Simulation summary

ThCr2Si2-type YIr2Si2, Sn on the Si site, 1 of 10 replaced by r2SCAN+SOC (remark: doubtful: it includes the strain energy of another functional's geometry) => ΔE_sub 2.00 eV